At the WC level, NiAlPb (F-43m) shows a volume of 18.5 Å³/atom.
At the MACE-MPA-0 (machine-learned potential) level, Zr2MnCu (Immm) (-3% biaxial strain in the (001) plane) shows a volume of 16.5 Å³/atom.
According to DFT (PBEsol), SrNi<sub>2</sub>Sb<sub>2</sub> (I4/mmm) has a volume of 20.7 Å³/atom.
At the r²SCAN+D3(BJ) level, Ni2S3 (R-3m) (at 4.5 GPa) shows a volume of 14.0 Å³/atom.